DFT results

According to RPBE, the H-Al pair (H_i–Al_Ge) in Ge (at the experimental lattice constant, q = 0, point group Cs) (remark: the cell may be too small) has a bond length H-Ge (at the defect, 64-site cell, one k-point) of 1.631 Å and a bond length Al-H (at the defect, 64-site cell, one k-point) of 1.698 Å.